Computed values

We ran r2SCAN meta-GGA on trigonal Br₆Cu₂Pd in P-3, #147 and found that its density is 4.84 g/cm³, its energy above competing phases is 59 meV/atom and its cohesive energy is 2.58 eV/atom. We ran r2SCAN+U on rhombohedral Cr₃O₆W in R3, #146 and found that its density is 7.04 g/cm³ and its energy above competing phases is 83 meV/atom. When Tl2MnCl6 in I-4 is calculated with r2SCAN+U, the density is 4.42 g/cm³ and the energy above competing phases is 65 meV/atom. When RbIn2Cl2F5 in I4/mmm is calculated with r2SCAN meta-GGA, the density is 3.82 g/cm³, the energy above competing phases is 76 meV/atom and the cohesive energy is 3.71 eV/atom. We ran r2SCAN+U on double perovskite CoLa₂O₆Ti and found that its density is 6.45 g/cm³ and its energy above competing phases is -31 meV/atom. When monoclinic Cs₃F₅Ge in Pm, #6 is calculated with r2SCAN meta-GGA, the density is 4.29 g/cm³ and the cohesive energy is 3.85 eV/atom. When hexagonal LaNiZn in P-62m, #189 is calculated with r2SCAN meta-GGA, the density is 7.38 g/cm³, the energy above competing phases is 7 meV/atom, the cohesive energy is 3.70 eV/atom and the states at Fermi level is 0.70 per eV per atom. We ran r2SCAN meta-GGA on cubic InLaLiMg in F-43m, #216 and found that its density is 4.97 g/cm³, its cohesive energy is 2.77 eV/atom and its states at Fermi level is 0.36 per eV per atom. When trigonal sodium yttrium bromide in P-31m, #162 is calculated with DFT (PBE), the density is 3.02 g/cm³, the energy above competing phases is 0 meV/atom and the cohesive energy is 3.29 eV/atom. We ran DFT (PBE) on rhombohedral manganous oxide in R-3m, #166 and found that its density is 5.41 g/cm³, its energy above competing phases is 155 meV/atom and its cohesive energy is 4.77 eV/atom. In the lab, MnO (Fm-3m) shows a cohesive energy of 915.1 kJ/mol, or 4.742 eV per atom (enthalpy of atomisation at 298 K). In the lab, MnO (rock salt, Fm-3m) shows a density of 5.365 g/cm³ (298 K, X-ray). We ran r2SCAN+rVV10 on monoclinic K₃PbSb₃ in Cm, #8 and found that its density is 4.32 g/cm³, its energy above competing phases is 22 meV/atom, its cohesive energy is 2.51 eV/atom and its states at Fermi level is 0.03 per eV per atom. When monoclinic CrO₆V₂ in Pc, #7 is calculated with r2SCAN+U, the density is 4.94 g/cm³ and the energy above competing phases is 527 meV/atom. We ran r2SCAN meta-GGA on Sr2CaMoO6 in P21/c and found that its density is 4.90 g/cm³, its energy above competing phases is -21 meV/atom and its cohesive energy is 5.77 eV/atom. When rhombohedral La₂MgO₆Ru in R-3, #148 is calculated with r2SCAN meta-GGA, the density is 6.77 g/cm³ and the cohesive energy is 6.17 eV/atom. We ran r2SCAN+rVV10 on trigonal Br₃LiMg₃S₂ in P3m1, #156 and found that its density is 3.27 g/cm³, its energy above competing phases is 78 meV/atom and its cohesive energy is 3.60 eV/atom. We ran r2SCAN meta-GGA on MnTcO4 in Pnc2 and found that its density is 6.03 g/cm³, its energy above competing phases is 26 meV/atom and its cohesive energy is 5.29 eV/atom. We ran r2SCAN+rVV10 on orthorhombic CsF₆Pb₂Rb in Pmc2₁, #26 and found that its density is 6.12 g/cm³ and its cohesive energy is 4.03 eV/atom. When triclinic C₂LiNSr in P1, #1 is calculated with r2SCAN meta-GGA, the density is 3.03 g/cm³, the energy above competing phases is 3 meV/atom and the cohesive energy is 5.14 eV/atom. When rhombohedral AlGe₂O₆Ta in R3, #146 is calculated with r2SCAN meta-GGA, the density is 5.12 g/cm³, the energy above competing phases is 136 meV/atom and the cohesive energy is 5.97 eV/atom. When triclinic CrH₂O₃ in P1, #1 is calculated with r2SCAN meta-GGA, the density is 3.59 g/cm³, the energy above competing phases is 88 meV/atom and the cohesive energy is 4.31 eV/atom. We ran DFT (PBE) on orthorhombic dicobalt carbide and found that its density is 7.66 g/cm³ and its cohesive energy is 5.77 eV/atom. When Co2C (Pnnm) is measured, the density is 7.76 g/cm³. We ran r2SCAN meta-GGA on rhombohedral CuLaO₆Tc₂ in R32, #155 and found that its density is 7.04 g/cm³, its energy above competing phases is 124 meV/atom and its cohesive energy is 5.68 eV/atom. We ran r2SCAN+rVV10 on trigonal Ba₂F₂Se in P-3m1, #164 and found that its density is 5.02 g/cm³, its energy above competing phases is 34 meV/atom and its cohesive energy is 5.24 eV/atom. When Na2CuF4 in I4/mmm is calculated with r2SCAN meta-GGA, the density is 3.56 g/cm³, the energy above competing phases is 261 meV/atom, the cohesive energy is 3.62 eV/atom and the states at Fermi level is 0.51 per eV per atom.